r²SCAN predicts that the 60 Ga atoms in a-GaZnO (Ga:Zn = 5:1) (quenched structure 6, no defects) (remark: not checked against measurements; a learned potential made the glass) has a mean initial-state Ga 1s binding-energy shift (of the 43 bonded to 4 O, relative to the mean of all) of 0.06 eV, a mean initial-state Ga 1s binding-energy shift (of the 14 bonded to 5 O, relative to the mean of all) of -0.17 eV and a mean initial-state Ga 1s binding-energy shift (of the 3 bonded to 6 O, relative to the mean of all) of -0.10 eV.